r²SCAN predicts that Y3Ni4B4C3 [I4/mmm] (remark: without LO-TO splitting) has a highest phonon wavenumber at q = 0 (without LO–TO splitting) of 1276 cm-1.
r2SCAN+rVV10 predicts that CsLi2Cl3 [Pbcn] (remark: without LO-TO splitting) has a highest phonon wavenumber at q = 0 (without LO–TO splitting) of 431 cm-1.
r2SCAN+U gives Ca2VO4 [P2_1/c, no. 14] (remark: has imaginary modes; without LO-TO splitting) a highest phonon wavenumber at q = 0 (without LO–TO splitting) of 825 cm-1.
r²SCAN predicts that Mg2MnIn3S8 [C2/m, no. 12] (remark: without LO-TO splitting) has a highest phonon wavenumber at q = 0 (without LO–TO splitting) of 363 cm-1.
r2SCAN+U predicts that MgCrP2O7 [C2, no. 5] (remark: without LO-TO splitting) has a highest phonon wavenumber at q = 0 (without LO–TO splitting) of 1172 cm-1.
r2SCAN+rVV10 gives caesium hafnium iodide (Cs2HfI6) [Fm-3m, no. 225] (remark: without LO-TO splitting) a highest phonon wavenumber at q = 0 (without LO–TO splitting) of 154 cm-1.
r²SCAN predicts that Pr3WO6(BO3) [P6_3, no. 173] (remark: without LO-TO splitting) has a highest phonon wavenumber at q = 0 (without LO–TO splitting) of 1307 cm-1.
r2SCAN+rVV10 gives Sb2SeS2 [R-3m, no. 166] (remark: without LO-TO splitting) a highest phonon wavenumber at q = 0 (without LO–TO splitting) of 280 cm-1.